Task: estimate the r²SCAN+rVV10 result for EtNH2 adsorbed on bare CoSi2(111), ending in a Si-Co-Si trilayer (coverage 0.91 per nm², intact).
Answer: surface distortion energy 0.06 eV, adsorbate distortion energy 0.04 eV, E_int between the deformed adsorbate and surface -1.64 eV and nonlocal correlation contribution to the adsorption energy (dispersion) -0.27 eV